DFT results

PBE0-D3(BJ)//ωB97X-D3(BJ) predicts that the gas-phase dissociative electron attachment e⁻ + SbMe3 → SbMe2 + CH3⁻ (remark: not checked against measurements) has a thermochemical onset at 0 K of 2.53 eV.
RPBE on rescaled PBEsol geometries gives the ledge along [1-11] on the (110)-oriented surface of cubic Ta in Im-3m, no. 229 (one atomic layer in height, derived from (6 5 -1) without reconstruction, steps separated by terraces of width 14.7 Å) (remark: such dipoles came out smaller than the few measured ones) a dipole moment per step-edge period μ_step (positive for a work function decrease) of 0.359 D.
r2SCAN+rVV10 gives HfCl4 adsorbed on a full inhibitor layer of butylphosphonic acid (bound by BuPO3H2 + OH* → PC4H10O3* + H2O; 3.3 per nm²), less one molecule per cell, on amorphous HfO2 with 6.7×10¹⁴ OH/cm² (surface cell area 1.19 nm²) (remark: one patch of a glass that a learned potential made) a nearest-neighbour distance from the molecule's Hf to inhibitor P of 2.88 Å, a nearest-neighbour distance from the molecule's Hf to inhibitor O of 2.17 Å, a h(Hf) of the precursor above the uppermost heavy atom of the unperturbed layer of -2.6 Å and a net QTAIM (Bader) charge of the adsorbed species of -0.11 e.
rev-vdW-DF2 predicts that the reaction Ti(N(CH3)2)Cl2* → Ti(N(CH3)2)Cl* + Cl* on N/Ti-terminated TiN(100) (remark: this method missed its lab check) has an ETS − EIS, with the adsorbed reactant as initial state of 1.02 eV.
DFT-r2SCAN gives S at the fcc Cu Σ7(111) twist grain boundary (segregation site: most open Cu, boundary area per solute atom = 1.16 nm²) (remark: this method missed its lab check) an energy change on moving the solute from a substitutional site in bulk Cu to the segregation site of -0.52 eV.
LDA on r2SCAN+rVV10 geometries gives a free-standing (001) film of 6 cation layers cut from antipolar orthorhombic (Pbca) ZrO2 (indexed on a 10.1 × 5.3 × 5.1 Å cell, at -3% biaxial strain, bare) (remark: not checked against measurements) an E_surf (mean of both faces, relative to the equally strained crystal) of 1.95 J/m², an E_rel (ref. bulk m-phase, P21/c, at zero strain) of 569.2 meV per cation, a ΔE_bulk of the parent crystal at the same strain vs. the strain-free m-phase (P21/c) of 63.8 meV per cation and an absolute vacuum-level difference between the two surfaces of 0.00 eV.
DFT-r2SCAN gives Mg on C's site in C in Fd-3m (in its lowest form at each charge) a lowest principal value of the force dipole tensor at defect charge q = 0 (positive when it dilates the crystal) of 27.7 eV, an intermediate eigenvalue of the elastic dipole tensor in charge state 0 (positive for lattice expansion) of 28.7 eV and a largest principal value of the elastic dipole tensor in charge state 0 (positive for lattice expansion) of 35.1 eV.
B2GP-PLYP-D3(BJ)//ωB97X-D3(BJ) predicts that gaseous NiMe2 (name: dimethylnickel) (remark: not checked against measurements; a ground state's spin is unsure; spin-contaminated) has an IP_ad of 7.70 eV and an adiabatic electron affinity of 1.79 eV.
RPBE//rev-vdW-DF2 gives the reaction Mo(cyclo[CCHCHCHCH])(Cp)* → Mo(Cp)* + cyclo[CCHCHCHCH]* on Si-terminated Mo3Si(110) (remark: this method puts whole depositions too far uphill) a ΔE_rxn (species adsorbed separately) of -0.36 eV.
DFT-r2SCAN gives a Zn atom (bonded to 4 O; to 5 O without the defect; 3.52 Å from the defect) at an O vacancy holding two H (charge 0; as two H on metals; the missing O was bonded to 3 In and 1 Zn; nearest metals Zn at 1.9 Å, In at 2.1 Å, In at 2.2 Å, In at 2.7 Å and Zn at 3.2 Å) in amorphous indium zinc oxide with an atomic In:Zn ratio of 1:1 (remark: such values missed their lab check; a learned potential made the glass; the sign means little, as η is near 1) a ⁶⁷Zn quadrupolar coupling constant C_Q of 19.0 MHz and an EFG asymmetry parameter η of 0.96.
DFT-r2SCAN predicts that interstitial H in non-crystalline In-Ga oxide of metal ratio In:Ga = 1:5 (-1 charge state, H–Ga bond length 1.53 Å, shortest H···O distance 2.44 Å) (remark: a learned potential made the glass; this method's wavenumbers just missed their lab check) has a highest harmonic vibrational frequency of H of 2075 cm⁻¹ and a Bader atomic charge of H of -0.37 e.
r2SCAN+rVV10 gives the ligand transfer F* + SiCl3(CH3) → Cl* + SiFCl2(CH3), which hands Cl to a top Si atom (originally bonded to 3 O and 1 F) on α-cristobalite SiO2(101) with 4.9 F per nm² (1.63 nm² cell) a product-state length of the new Cl-Si bond of 2.01 Å.
PBEsol on r2SCAN geometries gives the coherent (111) twin boundary in cubic GaP in F-43m, no. 216 (rotation twin, 2% biaxial tensile strain in the plane) (remark: not checked against measurements) a planar fault energy of 24.8 mJ/m².
PBEsol on r2SCAN geometries predicts that Ge migration by the vacancy mechanism in NiAl in Pm-3m (on Al's site, paired with a vacancy of Al) (remark: not checked against measurements) has a vacancy–solute binding energy, positive for attraction of 0.20 eV.
ωB97M-V without VV10//ωB97X-D3(BJ) gives gaseous InH(NH2)2 (name: diamidohydridoindium) an electric dipole moment of 1.08 D.
DFT (LDA) predicts that HfO2 with the monoclinic P21/c structure, Y acceptors on 6.25% of the cation sublattice, O-site vacancies (1.56%) providing charge compensation (no applied stress, one SQS realization with cell contents Hf30Y2O63) has a shortest axis of the pseudocubic unit cell of 5.072 Å, an intermediate pseudocubic lattice parameter of 5.154 Å and a pseudocubic long-axis length of 5.234 Å.
r2SCAN-D4//ωB97X-D3(BJ) gives the polar dissociation of an isolated PtI4 molecule by electron impact to isomerized PtI3⁺ and I⁻ (remark: not checked against measurements; a ground state's spin is unsure) a thermochemical onset at 0 K of 7.09 eV.
DFT-r2SCAN predicts that vacancy-mediated migration of Hf in orthorhombic TiSi2 in Fddd, no. 70 (substitutional on the Ti site, paired with a Ti vacancy, a < b < c setting, chemical potentials limited by the elemental phases or spontaneous vacancy formation, competing compounds neglected) (remark: this method missed its lab check; an upper bound; diffusion in real samples may be far faster) has a Ti-rich activation energy for diffusion via equilibrium vacancies of 8.09 eV and a Si-rich activation energy for diffusion via equilibrium vacancies of 6.50 eV.
r2SCAN ΔSCF gives a vacancy of C next to a vacancy of Si in 4H-SiC in P63mc (4H polytype, charge -2, on the Si site with 4 C at 1.88 to 1.89 Å and the C site with 4 Si at 1.88 to 1.90 Å, atom: Si with 4 C at 1.78 to 1.91 Å, 3.0 Å from the defect) (remark: such values missed their lab check; the frozen core may make Si's shifts 10 to 20% too large) a Si 2p binding energy shift with respect to the corresponding site in the pristine bulk of -1.27 eV, a Si 2p core-level shift with respect to the site-averaged pristine bulk value of -1.25 eV, a Si 2p initial-state CLS vs. the equivalent site in defect-free bulk of -1.24 eV and a final-state relaxation contribution to the Si 2p BE shift from the perfect-lattice value at the same site of -0.03 eV.
a collision-limit estimate on ωB97M-V//PBE0-D3(BJ) predicts that the gas-phase reaction Pb(NEt2)4 → Pb(NEt2)3 + NEt2 (remark: not checked against measurements) has an upper bound on log10(k∞/s⁻¹) at 200 °C of 7.3, an upper bound on log10(k∞/s⁻¹) at 300 °C of 9.7 and an upper bound on log10(k∞/s⁻¹) at 400 °C of 11.4.
DFT-r2SCAN gives an O atom (bonded to 3 In; 3.44 Å from the defect) at an O vacancy holding two H (charge +2; as one H on metal and a hydroxyl; the missing O was bonded to 2 In and 1 Ga; nearest metals In at 2.1 Å, In at 2.4 Å, Ga at 2.4 Å, Ga at 3.2 Å and Zn at 3.5 Å) in a-InGaZnO (In:Ga:Zn = 3:1:2) (remark: such values missed their lab check; a learned potential made the glass) a ¹⁷O QCC (C_Q) of 4.84 MHz and an EFG asymmetry parameter η of 0.27.
r2SCAN with semicore states predicts that a Ga atom (bonded to 4 O at 1.80 to 1.87 Å) (the higher in coupling of 2 such) in a-InGaZnO (In:Ga:Zn = 1:4:1) (no defects, quench #2) (remark: such values missed their lab check; a learned potential made the glass) has a NQCC C_Q for Ga-71 of 18.2 MHz.
DFT-HSE06 predicts that the vacancy–P complex (VN–PN) in wurtzite GaN (lowest-energy configuration for each charge state) (remark: not checked against measurements) has a relaxation volume in charge state 0 of 12.1 Å³, a formation energy sensitivity to equibiaxial tensile strain in the (001) plane for the defect with charge 0, ∂E_form/∂ε of -197 meV/%, a strain derivative of the defect formation energy for uniaxial stress along [100] (tensile strain positive), charge state 0, minimum over defect orientations of -93 meV/% and a highest slope of formation energy vs. tensile strain among defect orientations, uniaxial stress along [100], charge 0 of -15 meV/%.
rev-vdW-DF2 predicts that chd adsorbed on Al-terminated RuAl(100) precovered with 9.3 Al per nm² (1.07 nm² cell, chd: 1,3-cyclohexadiene) has a smallest bond length between C of the adsorbate and Al of the surface of 2.08 Å and a maximum C–C bond distance in the adsorbate of 1.55 Å.